Simulation summary

bare Ru(0001), reaction Ti(NMe2)4 → Ti(NMe2)3* + NMe2* (Ti(NMe2)4 = tetrakis(dimethylamido)titanium), 1.01 nm² cell, gas at 10 Pa / transition-state theory on r2SCAN+rVV10 (remark: this method missed its lab check on sticking probabilities; crowded by its periodic images; the product can fall back, so it assumes a further step that takes 1 s; with estimated vibrations) / log10(r_net / s⁻¹) per site at 150 °C, competing reactions neglected -4.2 / log10(r_net / s⁻¹) per site at 250 °C, competing reactions neglected -3.5 / log10(r_net / s⁻¹) per site at 350 °C, competing reactions neglected -3.0 / log10(r_net / s⁻¹) per site at 450 °C, competing reactions neglected -2.6
bare tungsten(110), reaction [S]* + Hf(OtBu)4 → OtBu* + [S]Hf(OtBu)3* (Hf(OtBu)4 = tetrakis(tert-butoxo)hafnium) at a full inhibitor layer of butanethiol (bound by BuSH → C4H9* + S* + ½ H2; 2.7 per nm²), 1.48 nm² cell, gas at 10 Pa / transition-state theory on r2SCAN+rVV10 (remark: not checked against measurements; the product can fall back, so it assumes a further step that takes 1 s; with estimated vibrations) / log10(r_net / s⁻¹) per site at 150 °C, competing reactions neglected -37.9 / log10(r_net / s⁻¹) per site at 250 °C, competing reactions neglected -34.8 / log10(r_net / s⁻¹) per site at 350 °C, competing reactions neglected -32.7
a-SiO2 (4.1 OH/nm²), reaction O-H* + Hf(MeCp)2Me2 → O-Hf(MeCp)2Me* + CH4 (Hf(MeCp)2Me2 = dimethylbis(methylcyclopentadienyl)hafnium) at a full inhibitor layer of acetic acid (bound by AcOH + OH* → C2H3O2* + H2O; 3.4 per nm²), 1.45 nm² cell, gas at 10 Pa / transition-state theory on r2SCAN+rVV10 (remark: not checked against measurements; a spectator ligand has slipped on or left its metal; one patch of a glass that a learned potential made; the slab has a lower form; with estimated vibrations) / log10(r_net / s⁻¹) per site at 150 °C, competing reactions neglected -11.2 / log10(r_net / s⁻¹) per site at 250 °C, competing reactions neglected -9.5 / log10(r_net / s⁻¹) per site at 350 °C, competing reactions neglected -8.3
amorphous Si3N4 with 4.3 NH2 and 4.3 NH per 100 Å² of surface, reaction aniline → NHPh* + H* (by N-H scission, opening one of the surface's Si-N bonds), 1.16 nm² cell, gas at 10 Pa / transition-state theory on HSE06-D3(BJ)//r2SCAN+rVV10 (remark: r2SCAN+rVV10 missed its lab check on sticking probabilities; its edge-sharing tetrahedra may be unusually reactive; one patch of a glass that a learned potential made; the adsorbed and transition states count from slightly different forms of the surface; the product can fall back, so it assumes a further step that takes 1 s; the slab has a lower form) / log10(r_net / s⁻¹) per site at 150 °C, competing reactions neglected -8.1 / log10(r_net / s⁻¹) per site at 250 °C, competing reactions neglected -7.0 / log10(r_net / s⁻¹) per site at 350 °C, competing reactions neglected -7.8 / log10(r_net / s⁻¹) per site at 450 °C, competing reactions neglected -8.6
a-Al2O3 (7.2 OH/nm²), reaction O-H* + MoO2Cl2 → O-MoO2Cl* + HCl at a full inhibitor layer of tris(dimethylamino)(methyl)silane (bound by SiMe(NMe2)3 + H* → SiC5H15N2* + C2H7N; 1.8 per nm²), less one molecule per cell,, 1.11 nm² cell, gas at 10 Pa / transition-state theory on rev-vdW-DF2//r2SCAN+rVV10 (remark: not checked against measurements; one patch of a glass that a learned potential made; other bonds change too; the slab has a lower form; with estimated vibrations) / log10(r_net / s⁻¹) per site at 250 °C, competing reactions neglected 4.2 / log10(r_net / s⁻¹) per site at 400 °C, competing reactions neglected 4.1 / log10(r_net / s⁻¹) per site at 550 °C, competing reactions neglected 3.9
fluorine-functionalized amorphous HfO2 at a coverage of 6.7 F/nm², reaction F* + RuO4 → RuO4F* (bound by one of its O in the place of that F), 1.19 nm² cell, gas at 10 Pa / transition-state theory on r2SCAN+rVV10 (remark: this method missed its lab check on sticking probabilities; one patch of a glass that a learned potential made; the product can fall back, so it assumes a further step that takes 1 s; the slab has a lower form) / log10(r_net / s⁻¹) per site at 150 °C, competing reactions neglected -17.4 / log10(r_net / s⁻¹) per site at 250 °C, competing reactions neglected -16.4 / log10(r_net / s⁻¹) per site at 350 °C, competing reactions neglected -15.8 / log10(r_net / s⁻¹) per site at 450 °C, competing reactions neglected -15.3